First-principles data

r2SCAN meta-GGA gives Al-terminated θ-CuAl2(110) with 4.3 O atoms per nm², deposited at random and annealed (mean of 2 samples, cut with its top layer 1.35 Å above the next (Al) layer, termination variant 1, 163 Å² surface cell) an average Al–O bond length between deposited atoms and the substrate of 1.83 angstrom.
r2SCAN meta-GGA predicts that fcc Al(111) with an O coverage of 8.1 atoms/nm², randomly deposited and annealed (arithmetic mean, n = 2 samples, simulation cell 111 Å² in area) has an average Al–O bond length between deposited atoms and the substrate of 1.82 angstrom.